Simulation summary

## Cu (fcc) sigma-9 (221)[1-10] symmetric tilt boundary containing Zr, areal solute density 1/0.77 nm⁻²
GGA-PBEsol results
remark: the same calculation in r2SCAN missed its lab check
energy change on moving the solute from a substitutional site in bulk Cu to the most stable segregation site: -0.74 eV